Simulation summary

Sr3Cu2Si3 (Cmcm) by r2SCAN → resistivity times mean free path along worst axis 75.5 ×10⁻¹⁶ Ω m²
CaPd2P2 (calcium palladium phosphide) (P4/nmm, no. 129) by r2SCAN → resistivity times mean free path along worst axis 29.8 ×10⁻¹⁶ Ω m²
RhPd12Ag3 (P4/mmm) by r2SCAN → resistivity times mean free path along worst axis 12.0 ×10⁻¹⁶ Ω m², spin polarisation of current 33 %
NdRuGe (P4/nmm) by r2SCAN → resistivity times mean free path along worst axis 16.6 ×10⁻¹⁶ Ω m²
Yb2Cu4As3 (ytterbium copper arsenide) (P-62m, no. 189) by r2SCAN → resistivity times mean free path along worst axis 55.0 ×10⁻¹⁶ Ω m²
intermetallic CoNiRh2 (P4/mmm, no. 123) by r2SCAN → resistivity times mean free path along worst axis 6.65 ×10⁻¹⁶ Ω m², spin polarisation of current 9 %
intermetallic Mg5PdAu2Sn2 (P4/mbm, no. 127) by r2SCAN → resistivity times mean free path along worst axis 19.1 ×10⁻¹⁶ Ω m²
Pa2AgAl3 (P63/mmc) by r2SCAN → resistivity times mean free path along worst axis 30.8 ×10⁻¹⁶ Ω m²